Calculated properties

transition-state theory on optB88-vdW//r2SCAN+rVV10 gives the reaction Zr(NMe2)4 → Zr(NMe2)3* + NMe2* (Zr(NMe2)4 = tetrakis(dimethylamido)zirconium) at a full inhibitor layer of bis(dimethylamino)dimethylsilane (bound by SiMe2(NMe2)2 → SiC4H12N* + C2H6N*; 1.3 per nm²) on W (110), bare (supercell area 1.48 nm², p_gas = 10 Pa) (remark: not checked against measurements; the inhibitors move aside, over an unknown barrier; with estimated vibrations) a log10 of the first-order rate constant for reaction of the adsorbed species, in s⁻¹, at 250 °C of -10.4.
transition-state theory on optB88-vdW//r2SCAN+rVV10 gives the reaction [C2H3O2]* + Hf(MeCp)2Me(OMe) → Me* + [C2H3O2]Hf(MeCp)2(OMe) (Hf(MeCp)2Me(OMe) = methoxo(methyl)bis(methylcyclopentadienyl)hafnium) at a full inhibitor layer of acetic acid (bound by AcOH + NH2* → C2H3O2* + NH3; 4.3 per nm²) on amorphous Si₃N₄ surface with 4.3 NH₂ nm⁻² and 4.3 NH nm⁻² (supercell area 1.16 nm², p_gas = 10 Pa) (remark: not checked against measurements; an unconfirmed saddle; its edge-sharing tetrahedra may be unusually reactive; one patch of a glass that a learned potential made; the slab has a lower form; with estimated vibrations) a log10 of the first-order rate constant for reaction of the adsorbed species, in s⁻¹, at 250 °C of -18.4.
transition-state theory on optB88-vdW//r2SCAN+rVV10 predicts that the reaction hexyne → C6H10(CH3)* (in which the surface's Si-C bond parts, with what it took from the surface in brackets; hexyne = 3-hexyne) on methylated amorphous SiO2 (a model of SiOCH), with 2.8 Si-CH3 and 1.4 OH per nm² (1.45 nm² cell, gas at 10 Pa) (remark: r2SCAN+rVV10 missed its lab check on sticking probabilities; one patch of a glass that a learned potential made; the slab may have a lower form; with estimated vibrations) has a log10 of the first-order rate constant for reaction of the adsorbed species, in s⁻¹, at 250 °C of -22.9.
transition-state theory on rev-vdW-DF2//r2SCAN+rVV10 gives the reaction Hf(NEtMe)4 → Hf(NEtMe)3* + NEtMe* (Hf(NEtMe)4 = tetrakis(ethylmethylamido)hafnium) at a full inhibitor layer of acetylacetone (enol) (bound by Hacac → C5H7O2* + ½ H2; 2.7 per nm²), less one molecule per cell, on Cu (111), bare (supercell area 1.48 nm², p_gas = 10 Pa) (remark: not checked against measurements; an unconfirmed saddle; the inhibitors move aside, over an unknown barrier; with estimated vibrations) a log10 of the first-order rate constant for reaction of the adsorbed species, in s⁻¹, at 250 °C of -2.7.
transition-state theory on HSE06-D3(BJ)//r2SCAN+rVV10 gives the reaction butanal → C4H7O* + H* (as an enolate) on hydroxylated ZrO₂(-111) in the monoclinic phase, with 4.5 bridging OH/nm² (supercell area 1.33 nm², p_gas = 10 Pa) (remark: r2SCAN+rVV10 missed its lab check on sticking probabilities; includes a rearrangement of the surface; with estimated vibrations) a log10 of the first-order rate constant for reaction of the adsorbed species, in s⁻¹, at 250 °C of 7.4.
transition-state theory on HSE06-D3(BJ)//r2SCAN+rVV10 predicts that the reaction InMe3 → InMe2* + Me* (InMe3 = trimethylindium) on OH-terminated amorphous Al₂O₃ (7.2 OH nm⁻²) (supercell area 1.11 nm², p_gas = 10 Pa) (remark: r2SCAN+rVV10 missed its lab check on sticking probabilities; includes a surface proton's move; one patch of a glass that a learned potential made; the slab has a lower form; with estimated vibrations) has a log10 of the first-order rate constant for reaction of the adsorbed species, in s⁻¹, at 250 °C of 8.0.
transition-state theory on HSE06-D3(BJ)//r2SCAN+rVV10 gives the reaction [C6H5S]* + Hf(NMe2)4 → NMe2* + [C6H5S]Hf(NMe2)3 (Hf(NMe2)4 = tetrakis(dimethylamido)hafnium) at a full inhibitor layer of benzenethiol (bound by PhSH + OH* → C6H5S* + H2O; 4.2 per nm²) on amorphous HfO2 with 6.7 OH per nm² (1.19 nm² cell, gas at 10 Pa) (remark: not checked against measurements; from a constrained structure, not a true saddle; one patch of a glass that a learned potential made; with estimated vibrations) a log10 of the first-order rate constant for reaction of the adsorbed species, in s⁻¹, at 250 °C of -17.0.
transition-state theory on optB88-vdW//r2SCAN+rVV10 predicts that the reaction [CH3S]* + MoCl5 → Cl* + [CH3S]MoCl4 at a full inhibitor layer of methanethiol (bound by MeSH → CH3S* + ½ H2; 6.2 per nm²) on TiN(100) (clean surface) (supercell area 1.78 nm², p_gas = 10 Pa) (remark: not checked against measurements; from a constrained structure, not a true saddle; its electronic state is in doubt; the adsorbed precursor is ionized, so this holds only at about one per cell; with estimated vibrations) has a log10 of the first-order rate constant for reaction of the adsorbed species, in s⁻¹, at 400 °C of 3.4.